DFT results

Within DFT-HSE06, spinel MnRh2O4 is found to have a largest atomic moment of 4.07 μB, a magnetisation of 0.00 T and a lead of parallel spins over the best other order of -10 meV per magnetic atom.

Within DFT-r2SCAN, Mg1 Mn2 S1 Se2 (P3m1) is found to have a largest atomic moment of 4.25 μB, a magnetisation of 0.00 T and a lead of parallel spins over the best other order of -130 meV per magnetic atom.